DFT results

Crystal	System	Functional	Remark	Harmonic free energy of adsorption at 10 Pa (200 °C) [eV]	Harmonic free energy of adsorption at 10 Pa (300 °C) [eV]	Harmonic free energy of adsorption at 10 Pa (400 °C) [eV]
AlHCl2 adsorbed on the Co(0001) surface	-	rev-vdW-DF2	this method missed its lab check on binding energies; a bond is so stretched that an adsorbate may be little more than its pieces; some starts fell apart, so it may be short-lived	-0.58	-0.33	-0.09
Ti(N(CH3)2)3Cp adsorbed on N/Ti-terminated TiN(100)	-	r²SCAN+rVV10//rev-vdW-DF2	the same calculation in rev-vdW-DF2 missed its lab check on binding energies	0.39	0.70	1.00
CH2CO adsorbed on the Rh(111) surface	-	RPBE//rev-vdW-DF2	the same calculation in rev-vdW-DF2 missed its lab check on binding energies	0.54	0.81	1.08
Al(CH3CH(CH2)CH3)2F/CoAl(110) (Al/Co termination)	-	r²SCAN+rVV10//rev-vdW-DF2	the same calculation in rev-vdW-DF2 missed its lab check on binding energies; some starts fell apart, so it may be short-lived; the slab's lower magnetic state isn't used	-0.78	-0.46	-0.15
Ni(dmap)2 adsorbed on Si-terminated NiSi2(111)	dmap: 1-dimethylamino-2-propoxide	r²SCAN+rVV10//rev-vdW-DF2	the same calculation in rev-vdW-DF2 missed its lab check on binding energies	-0.24	0.05	0.34
CH3NH2 on the silicon-terminated (021) surface of C49-phase TiSi2 (lattice parameters a < c < b)	-	rev-vdW-DF2	this method missed its lab check on binding energies	0.23	0.47	0.71
MoCl5 adsorbed on the Mo(321) surface	-	RPBE//rev-vdW-DF2	the same calculation in rev-vdW-DF2 missed its lab check on binding energies; some starts fell apart, so it may be short-lived	-3.39	-3.10	-2.82
SiBr4* on the Si-terminated hexagonal MoSi2(10-11) surface	-	optB88-vdW//rev-vdW-DF2	the same calculation in rev-vdW-DF2 missed its lab check on binding energies	0.62	0.87	1.12
CH3CHNCH3/θ-CuAl2(001) (Al-terminated)	-	optB88-vdW//rev-vdW-DF2	the same calculation in rev-vdW-DF2 missed its lab check on binding energies	-0.83	-0.54	-0.26
CH3 adsorbed on HfN(100) exposing both Hf and N atoms	-	rev-vdW-DF2	this method missed its lab check on binding energies; the program warned about an electronic state	-1.36	-1.14	-0.92
AlHBr2 adsorbed on the W(110) surface	-	rev-vdW-DF2	this method missed its lab check on binding energies; some starts fell apart, so it may be short-lived	-1.66	-1.40	-1.14
Ni(Me-amd)2 adsorbed on Ni-terminated δ-Ni2Si(100) (axes b < a < c)	Me-amd: N,N'-dimethylacetamidinate	RPBE//rev-vdW-DF2	the same calculation in rev-vdW-DF2 missed its lab check on binding energies	-0.17	0.19	0.54
C2H2 adsorbed on Co/Si-terminated CoSi(100)	-	RPBE//rev-vdW-DF2	the same calculation in rev-vdW-DF2 missed its lab check on binding energies	-0.05	0.21	0.48
SiF3I adsorbed on CsCl-type RuSi(110) with Ru/Si termination	-	rev-vdW-DF2	this method missed its lab check on binding energies	0.71	0.95	1.18
1,3-cyclohexadiene adsorbed on Ni(111)	chd: 1,3-cyclohexadiene	r²SCAN+rVV10//rev-vdW-DF2	the same calculation in rev-vdW-DF2 missed its lab check on binding energies	-0.66	-0.38	-0.11
Al(CH3)2F adsorbed on Al/Rh-terminated RhAl(110)	-	rev-vdW-DF2	this method missed its lab check on binding energies	-0.29	0.00	0.28